crystal & symmetry & case & theory & remark & result \\
\hline
amorphous In2O3 & - & In atom (bonded to 5 O; to 6 O without the defect; 2.34 Å from the defect) at interstitial H (charge -1; as a hydroxyl; nearest metals In at 2.3 Å, In at 2.6 Å, In at 2.7 Å, In at 2.9 Å and In at 3.0 Å) & DFT-r2SCAN & not checked against measurements; a learned potential made the glass; metals trap two of the electrons, and in HSE06 such forms are almost never as stable as charge +1; includes a lasting rearrangement of the glass; without the cell's charged background, about 0.2 eV higher per unit of positive charge; with the core hole its sign may differ & In 1s BE shift (initial state only) vs. mean In BE of the defect-free film 0.12 eV; initial-state In 1s core-level shift (CLS) from the same atom's binding energy in the pristine structure 0.09 eV \\
C diffusion along the (11$\bar{2}$3)[1$\bar{1}$00] symmetric tilt grain boundary in hcp Ru & - & - & DFT-r2SCAN & this method missed its lab check & energy barrier for interstitial carbon migration parallel to [1$\bar{1}$00] 0.41 eV; energy barrier for interstitial carbon migration parallel to [11$\bar{2}$$\bar{2}$] 1.01 eV \\
Ir & Fm-3m & randomly placed Ta atoms on Ir sites, 12.0 per 100 lattice sites, atoms at rest, averaged over directions & PBEsol + Kubo-Greenwood & spin-orbit coupling, which is left out, would probably raise it & ρ$_{res}$ 38.0 micro-ohm cm; residual electrical resistivity normalized by defect concentration 3.2 μΩ cm per % of sites \\
bare NiAl(110) & - & ordered monolayer of the phosphonic acid C18H39O3P (R-PO(OH)2 → RPO3H* + ½ H2, R = octadecyl), 3.46 molecules per nm², 2 per cell & r²SCAN+rVV10 on rev-vdW-DF2 geometries & this kind of calculation missed its lab check; such changes were mostly too negative & coating-induced work function change -1.84 eV \\
amorphous InZnO_x (In/Zn = 1/3) & - & O atom (bonded to 1 In and 3 Zn; to 3 Zn without the defect; 2.47 Å from the defect) at interstitial H (charge -1; as a hydroxyl; nearest metals In at 2.6 Å, Zn at 2.7 Å, In at 2.7 Å, Zn at 2.9 Å and Zn at 2.9 Å) & DFT-r2SCAN & not checked against measurements; a learned potential made the glass; it may ionize in a larger cell; metals trap two of the electrons, and in HSE06 such forms are almost never as stable as charge +1; includes a lasting rearrangement of the glass; without the cell's charged background, about 0.2 eV higher per unit of positive charge; with the core hole its sign may differ & O 1s BE shift (initial state only) vs. mean O BE of the defect-free film -0.04 eV; initial-state O 1s core-level shift (CLS) from the same atom's binding energy in the pristine structure 0.61 eV \\
alpha-Al2O3 & R-3c & interstitial Fe, net spin 1 μB at charge +3 and 0 μB at charge +2 & DFT-HSE06 & the spin is unsure; such values missed their lab check & full width at half maximum of the emission band at 0 K for electron capture at charge +3 0.75 eV \\
(111)-oriented aluminum with 21.8 × 10¹⁴ fluorine atoms/cm² added to its bare surface & - & recoil ejection of F from the surface, T = 0 K, cell area A = 0.83 nm², outward recoil ⊥ surface, outermost F bound to 2 substrate Al atoms & r²SCAN+rVV10 on r²SCAN geometries & the same calculation in r2SCAN missed its lab check on differences between elements' cohesive energies & energy required to fully detach neutral F without re-optimisation of any atomic positions 8.00 eV \\
(0001) surface of β-Si$_3$N$_4$ bearing 6.0 NH$_2$ and 6.0 NH per square nanometer & - & band of the antisymmetric Hf-N stretch of NH2 bonded to Hf (mixed with the rock of NH2 bonded to Hf; one mode per cell) at the reacting site after the step N-Hf(NH2)(NEtMe)2* + NH3 → N-Hf(NH2)2(NEtMe)* + HNEtMe (earlier: Hf(NEtMe)4 binds at N-H and loses NEtMe as HNEtMe, then NH3 replaces the grafted group's NEtMe with NH2, releasing HNEtMe), slab model with a cell area of 1.5 nm² & rev-vdW-DF2 & such values missed their lab check in r2SCAN+rVV10; the product may have lower forms; less sure, as it couples to atoms that were held & harmonic vibrational wavenumber ν̃ 518 cm⁻¹ \\
hydroxylated hexagonal La$_2$O$_3$(0001) (10.0 OH/nm²) & - & O atom (bonded to C, and to La of the surface; accepting an H bond from O) of intact adsorbed acetylacetone (enol), coverage 0.83 × 10¹⁴ cm⁻² & PBEsol ΔSCF on r²SCAN+rVV10 geometries & its lab check passed, but had no case like this; one of several forms of this termination; the surface is metastable, as it has a lower form; at best metastable, as a reacted form is lower; a bond of the surface opens; a little less sure, as it converged slowly & O 1s BE (vs. E$_{vac}$ of the adsorbate-free surface, one-point calibration to experiment) 534.56 eV \\
Pb2ZrTiO6 & R3m & Ag on Ti's site & DFT-HSE06 & - & nearest-neighbour distance d$_{NN}$ of Ag (neighbour: O), charge -3 2.09 angstrom; Ag dopant offset from the lattice site at q = -3 0.70 angstrom \\
rhombohedral perovskite lanthanum aluminum oxide & - & substitutional antimony on the aluminum site, spin state with total moment 0 μB for defect charge +2 and 1 μB for defect charge +1 & DFT-r2SCAN & one charge is never the lowest (negative U); from an extrapolated curve; such barriers missed their lab check, and real ones can be far lower & classical electron-capture energy barrier from the crossing of the configuration-coordinate curves, initial charge +2 0.28 eV; E$_b$ (Marcus), electron capture, q = +2 0.28 eV; Marcus barrier for valence-band hole capture by the +1 charge state 1.11 eV \\
polar orthorhombic (Pca21) ZrO2 with Sr on 6.25% of the cation sites and W on 6.25% of the cation sites & - & stress-free, one quasi-random Zr28Sr2W2O64 cell, lowest unconstrained path found for polarization reversal in 32 formula units & DFT (LDA) & not checked against measurements; its saddle is one of uniform reversal & ΔE$_{sw}$ (switching barrier) 10.5 meV per formula unit \\